Compound  Case  Functional  Remark  ε⊥(0) relative to c at fixed strain  Static relative permittivity εr along c at constant strain
wurtzite-type AlN containing Si at 6.25% of cation sites and charge-balancing cation vacancies at 2.08% of cation sites  (0001) film, -3% biaxial strain, one Al44Si3N48 SQS  DFT (r2SCAN)  not checked against measurements  7.54  8.85
Ca/Ta co-substituted wurtzite GaN with cation-site fractions of 25% Ca and 12.5% Ta  0 GPa, Ga30Ca12Ta6N48 quasirandom supercell, single configuration  r²SCAN+rVV10  not checked against measurements  12.16  14.35
La-doped wurtzite Al0.67Sc0.33N with La on 8.33% of cation sites  (0001) film, +3% biaxial strain, one Al28Sc16La4N48 SQS  DFT-PBEsol  not checked against measurements  12.29  19.40
wurtzite GaN with Sc on 8.33% of the cation sites  (0001) film at -3% biaxial strain, one quasi-random Ga44Sc4N48 cell  DFT (LDA)  not checked against measurements  9.46  10.72
Be/Zr co-substituted wurtzite GaN with cation-site fractions of 16.7% Be and 16.7% Zr  0 GPa, Ga32Be8Zr8N48 quasirandom supercell, single configuration  r²SCAN+rVV10  not checked against measurements  11.60  16.25
Zn/Si co-substituted wurtzite AlN with cation-site fractions of 8.33% Zn and 8.33% Si  (0001) film, 0% biaxial strain, one Al40Zn4Si4N48 SQS  DFT-PBEsol  not checked against measurements  8.66  10.23
wurtzite AlN with Gd on 8.33% of the cation sites  (0001) film at +3% biaxial strain, one quasi-random Al44Gd4N48 cell  DFT (LDA)  not checked against measurements  9.46  11.73
Ga-doped wurtzite Al0.75Sc0.25N with Ga on 16.7% of cation sites  (0001) film, -3% biaxial strain, one Al28Sc12Ga8N48 SQS  DFT (LDA)  not checked against measurements  9.41  11.07
Zn/Ti co-substituted wurtzite GaN with cation-site fractions of 12.5% Zn and 12.5% Ti  0 GPa, Ga36Zn6Ti6N48 quasirandom supercell, single configuration  DFT (LDA)  not checked against measurements  11.27  13.34
Mg/Si co-substituted wurtzite AlN with cation-site fractions of 8.33% Mg and 8.33% Si  (0001) film, -1% biaxial strain, one Al40Mg4Si4N48 SQS  DFT-PBEsol  not checked against measurements  8.30  9.79
Y-doped wurtzite AlN with Y on 33.3% of cation sites  (0001) film, +3% biaxial strain, one Al32Y16N48 SQS  DFT (r2SCAN)  not checked against measurements  11.26  15.14
Be-doped wurtzite ZnO with Be on 41.7% of cation sites  0 GPa, Zn28Be20O48 quasirandom supercell, single configuration  r²SCAN+rVV10  not checked against measurements  8.87  9.31
wurtzite Al0.75Sc0.25N with Be on 12.5% of the cation sites and compensating vacancies on 4.17% of the N sites  stress-free, one quasi-random Al30Sc12Be6N46 cell  hybrid DFT (HSE06)  -  9.42  21.43
Mg/Zr co-substituted wurtzite GaN with cation-site fractions of 4.17% Mg and 4.17% Zr  0 GPa, Ga44Mg2Zr2N48 quasirandom supercell, single configuration  r²SCAN+rVV10  not checked against measurements  9.81  11.12
wurtzite AlN with Zn on 12.5% of the cation sites and Ge on 12.5% of the cation sites  stress-free, one quasi-random Al36Zn6Ge6N48 cell  hybrid DFT (HSE06)  -  8.40  9.68
wurtzite GaN with La on 16.7% of the cation sites  (0001) film at +2% biaxial strain, one quasi-random Ga40La8N48 cell  DFT (r2SCAN)  not checked against measurements  13.53  14.87
Mg/Ge co-substituted wurtzite GaN with cation-site fractions of 16.7% Mg and 16.7% Ge  0 GPa, Ga32Mg8Ge8N48 quasirandom supercell, single configuration  DFT (r2SCAN)  not checked against measurements  9.69  10.67
wurtzite AlN with Ti on 2.08% of the cation sites and C on 2.08% of the anion sites  0 GPa, Al47TiCN47 quasirandom supercell, single configuration  hybrid DFT (HSE06)  -  7.89  9.59
wurtzite AlN with Zn on 8.33% of the cation sites and Zr on 8.33% of the cation sites  (0001) film at -3% biaxial strain, one quasi-random Al40Zn4Zr4N48 cell  DFT-PBEsol  not checked against measurements  9.12  11.62
wurtzite Al0.75Sc0.25N with Si on 6.25% of the cation sites and compensating vacancies on 2.08% of the cation sites  (0001) film at -3% biaxial strain, one quasi-random Al32Sc12Si3N48 cell  r²SCAN+rVV10  not checked against measurements  9.07  11.31
Ca/Si co-substituted wurtzite AlN with cation-site fractions of 8.33% Ca and 8.33% Si  (0001) film, +2% biaxial strain, one Al40Ca4Si4N48 SQS  DFT (r2SCAN)  not checked against measurements  8.87  10.33
Ca/Zr co-substituted wurtzite AlN with cation-site fractions of 12.5% Ca and 12.5% Zr  0 GPa, Al36Ca6Zr6N48 quasirandom supercell, single configuration  DFT-PBEsol  -  10.26  13.19
Mg-doped wurtzite ZnO with Mg on 50% of cation sites  (0001) film, +1% biaxial strain, one Zn24Mg24O48 SQS  DFT-PBEsol  not checked against measurements  7.41  8.80
hexagonal wurtzite Al0.67Sc0.33N having Ca on 6.25% of its cation sites and compensating vacancies on 2.08% of its N sites  0 GPa, Al29Sc16Ca3N47 quasirandom supercell, single configuration  DFT (LDA)  -  10.56  14.72